DFT results

Crystal & Case & Functional & Remark & Result \\
\hline
a-InGaO (In:Ga = 1:2) & O atom (bonded to 1 In and 2 Ga; 3.34 Å from the defect) at an O vacancy (charge +2; the missing O was bonded to 1 In and 2 Ga; nearest metals Ga at 1.7 Å, Ga at 2.0 Å, In at 2.5 Å, Ga at 3.0 Å and Ga at 3.0 Å) & DFT (r2SCAN) & such values missed their lab check; a learned potential made the glass & nuclear quadrupole coupling constant C_Q of ¹⁷O 6.27 MHz; electric field gradient asymmetry parameter 0.46 \\
a-InZnO (In:Zn = 1:3) & O atom (bonded to 4 Zn; 3.31 Å from the defect) at interstitial H (charge +1; as a hydroxyl; nearest metals Zn at 2.3 Å, Zn at 2.5 Å, In at 2.6 Å, In at 2.9 Å and Zn at 2.9 Å) & HSE06 on r²SCAN geometries & such values missed their lab check; a learned potential made the glass; includes a lasting rearrangement of the glass & nuclear quadrupole coupling constant C_Q of ¹⁷O -3.06 MHz \\
a-InGaZnO$_{4}$ at a low density of 5.24 g/cm³ & O atom (bonded to 2 Ga and 1 Zn; 3.05 Å from the defect) at an O vacancy (charge 0; the missing O was bonded to 2 Ga and 1 Zn; nearest metals Ga at 1.3 Å, Ga at 1.5 Å, Zn at 3.1 Å, Ga at 3.9 Å and In at 3.9 Å) & LAK on r²SCAN geometries & such values missed their lab check; a learned potential made the glass & nuclear quadrupole coupling constant C_Q of ¹⁷O 4.95 MHz \\
amorphous phase of In-Ga-Zn-O with 1:4:1 cation stoichiometry & O atom (bonded to 1 In and 2 Ga; 3.84 Å from the defect) at interstitial H (charge -1; as H on metal; nearest metals In at 1.8 Å, Ga at 2.2 Å, Ga at 2.5 Å, Ga at 2.7 Å and In at 2.8 Å) & HSE06 on r²SCAN geometries & such values missed their lab check; a learned potential made the glass; usually not the lowest form at this charge; includes a lasting rearrangement of the glass & nuclear quadrupole coupling constant C_Q of ¹⁷O 4.27 MHz \\